Calculated properties

Formula; Space group; System; Method; Remark; Result
orthorhombic La₃SbBi₂; Immm; -; r2SCAN; -; "lattice parameter a 4.686 angstrom; unit-cell edge length b 6.629 angstrom; length of lattice vector c 14.06 angstrom; density ρ 7.272 g/cm3; average nearest-neighbour interatomic distance 3.301 angstrom; average distance from Bi to its 6 nearest neighbors 3.323 angstrom"
tetragonal TaFePtPd; I4̄m2; (001) in-plane biaxial strain of -1%; HSEsol; -; atomic volume 14.4 Å3/atom
rhombohedral NiZnSn₂O₆; R3; -; SevenNet-l3i5 (machine-learned potential); -; bulk modulus B 148 GPa
LiYC; F-43m; -; LDA; -; computed minimum direct energy gap 0.768 eV
orthorhombic La₃CuGe₃; Imm2; (001) in-plane biaxial strain of -3%; HISS; -; atomic volume 23.9 Å3/atom
rhombohedral SrIrGe₂; R3̄m; -; RPA@r2SCAN; doubtful: it includes the strain energy of another functional's geometry; ΔHf -0.50 eV/atom
tetragonal Si₂C; I4̄m2; -; SG4; -; average DOS within approximately ±0.2 eV of the Fermi level 0.233 states/eV per atom
Zn6S5Te; Cm; -; PET-OMat-S (machine-learned potential); -; atomic volume 21.7 Å3/atom
tetragonal Ru₂GaP; P4/mmm; -; r2SCAN; -; electrical resistivity at 300 K 7.2 μΩ·cm
cubic SrZn₃O₄; Pm3̄m; -; AM05; -; bulk modulus B 137 GPa
Na2CdGeTe2Se2; C2; -; PBEsol; without LO-TO splitting; highest Γ-point phonon frequency 276 1/cm
tetragonal BeCd₃Se₄; I4̄2m; -; vdW-DF3-opt2; -; ΔHf -0.61 eV/atom
cubic HgZn₃Se₄; P4̄3m; -; HSE06; -; computed minimum direct energy gap 1.566 eV
tetragonal Lu₂MoO₆; I4̄2m; -; rev-vdW-DF2+U; doubtful; direction-averaged hole mass mh (harmonic mean) 2.025 m_e
monoclinic BAl₆Sb₃As₄; C2/m; -; r2SCAN; -; atomic volume 19.7 Å3/atom
alpha-rhombohedral B; -; -; HSE06; -; frequency of the lowest Γ-point optical mode (negative values denote imaginary frequencies) 503.3 1/cm